* Si2H7NS (Cc), +1.5% biaxial (001) strain at constant perpendicular cell length: SCAN (remark: doubtful) directional harmonic mean hole mass ⟨1/mh*⟩⁻¹ 1.928 m0
* AtIBr2 (Cmc21): r2SCAN+D4 directional harmonic mean hole mass ⟨1/mh*⟩⁻¹ 1.709 m0
* K2TeI2Br2 (P42/mnm): r²SCAN (remark: doubtful) directional harmonic mean hole mass ⟨1/mh*⟩⁻¹ 3.129 m0
* SnZrCa2S6 (P21/c), +0.8% equibiaxial strain in (001): GGA-PBEsol directional harmonic mean hole mass ⟨1/mh*⟩⁻¹ 0.543 m0, strain energy Es 1.063 meV/atom, average in-plane stress (σxx + σyy)/2 (tensile > 0) 1.052 GPa
* AlGa2B2As5 (Cm), +1% equibiaxial strain in (010): r²SCAN directional harmonic mean hole mass ⟨1/mh*⟩⁻¹ 0.204 m0, strain energy Es 2.665 meV/atom, average in-plane stress (σxx + σyy)/2 (tensile > 0) 2.221 GPa
* Hf3Pt2NiGe3 (P3m1): r²SCAN directional harmonic mean hole mass ⟨1/mh*⟩⁻¹ 0.412 m0
* Sc2O3 (C2/m): GGA-PBEsol directional harmonic mean hole mass ⟨1/mh*⟩⁻¹ 2.509 m0
* Ba4GeBr10 (I4/m): HSE (remark: doubtful) directional harmonic mean hole mass ⟨1/mh*⟩⁻¹ 0.972 m0
* Bi3AgO6 (P2/m): PBEsol+U (remark: doubtful) directional harmonic mean hole mass ⟨1/mh*⟩⁻¹ 3.903 m0
* C8H20Cl4Se2Sn (P21/c), pressure: 0.5 GPa: rVV10 directional harmonic mean hole mass ⟨1/mh*⟩⁻¹ 2.613 m0
* C26H26S2 (P-1), pressure: 4 GPa: r2SCAN+D3(BJ) (remark: doubtful) directional harmonic mean hole mass ⟨1/mh*⟩⁻¹ 1.115 m0
* CdZnSe4 (P21/c), [001]–[010] shear strain: +2.25%: GGA-PBEsol directional harmonic mean hole mass ⟨1/mh*⟩⁻¹ 0.371 m0, strain energy Es 0.978 meV/atom, shear stress τ 0.630 GPa
* gallium orthovanadate (Cmcm), using the AlVO4 cell parameters: r²SCAN directional harmonic mean hole mass ⟨1/mh*⟩⁻¹ 1.414 m0
* C4H6N6S3 (C2/c): LMBJ directional harmonic mean hole mass ⟨1/mh*⟩⁻¹ 4.044 m0
* Fr2AsOF5 (I4mm), uniaxial strain ∥ [110]: -2.4%, transverse dimensions constant: r²SCAN (remark: doubtful) directional harmonic mean hole mass ⟨1/mh*⟩⁻¹ 2.607 m0
* Li2TeS4 (I-42m): optPBE-vdW (remark: doubtful) directional harmonic mean hole mass ⟨1/mh*⟩⁻¹ 0.721 m0
* Mg4HgPbSe4Te2 (Cm), +3% biaxial strain in the (010) plane, other dimensions held: SCAN+rVV10 directional harmonic mean hole mass ⟨1/mh*⟩⁻¹ 0.917 m0
* Al3GaBP5 (Cm), -2% uniaxial strain along [001]: GGA-PBEsol directional harmonic mean hole mass ⟨1/mh*⟩⁻¹ 0.299 m0, strain energy Es 2.479 meV/atom, tension-positive uniaxial stress -2.092 GPa
* TlBa2PCl2 (P-6m2), +4.5% biaxial (0001) strain at constant perpendicular cell length: r²SCAN (remark: doubtful) directional harmonic mean hole mass ⟨1/mh*⟩⁻¹ 5.659 m0
* GaAl3B2N6 (P3m1): GGA-PBEsol directional harmonic mean hole mass ⟨1/mh*⟩⁻¹ 0.825 m0
* Bi2AuK2Cs3 (R-3m), [0001]–[11-20] shear strain: +5.4%: GGA-PBEsol directional harmonic mean hole mass ⟨1/mh*⟩⁻¹ 0.851 m0, strain energy Es 1.795 meV/atom, shear stress τ 0.260 GPa
* zinc monoselenide (R3m), +0.5% equibiaxial strain in (0001): GGA-PBEsol directional harmonic mean hole mass ⟨1/mh*⟩⁻¹ 0.230 m0, strain energy Es 0.364 meV/atom, average in-plane stress (σxx + σyy)/2 (tensile > 0) 0.653 GPa [measured: unstrained ZnSe (zincblende, F-43m): hole mass = 0.6 m_e (300 K)]
* C8H4N2 (P21/c): rVV10 directional harmonic mean hole mass ⟨1/mh*⟩⁻¹ 1.876 m0
* C2H2BClF3N (P-1): r2SCAN+D3(BJ)-ATM (remark: doubtful) directional harmonic mean hole mass ⟨1/mh*⟩⁻¹ 5.254 m0
* NaAgBaSe2 (Cmme), using the BaAgCuSe2 cell parameters: GGA-PBEsol directional harmonic mean hole mass ⟨1/mh*⟩⁻¹ 0.479 m0, G_VRH 24.23 GPa, polycrystalline Young's modulus (Hill) 64.57 GPa, Poisson's ratio (Voigt–Reuss–Hill average) 0.332, longitudinal sound speed in the polycrystalline material 3.978 km/s
* CdKRbTe (F-43m): MGGAC directional harmonic mean hole mass ⟨1/mh*⟩⁻¹ 0.420 m0
* SrGeF (R-3m), [1-100]–[11-20] shear strain: +4.5%: PBEsol+D3 directional harmonic mean hole mass ⟨1/mh*⟩⁻¹ 0.891 m0, strain energy Es 4.628 meV/atom, shear stress τ 1.627 GPa
* Sr3Lu2O5Te (P4/mmm): SCAN directional harmonic mean hole mass ⟨1/mh*⟩⁻¹ 0.709 m0
* ilmenite NiTiO3 (R-3), at 12 GPa: GGA-PBEsol directional harmonic mean hole mass ⟨1/mh*⟩⁻¹ 1.539 m0, maximum local spin moment 1.457 μB [measured: NiTiO3 (trigonal, R-3) at ambient pressure: ordered moment = 2.2 μB (for Ni, 4.2 K)]
* MoHgBa2O6 (I4/m): r²SCAN (remark: doubtful) directional harmonic mean hole mass ⟨1/mh*⟩⁻¹ 0.717 m0
* Al5Ga3N8 (C222): TASK (remark: doubtful) directional harmonic mean hole mass ⟨1/mh*⟩⁻¹ 0.592 m0
* Ga2IBr (C2/m): vdW-DF-C09 directional harmonic mean hole mass ⟨1/mh*⟩⁻¹ 0.139 m0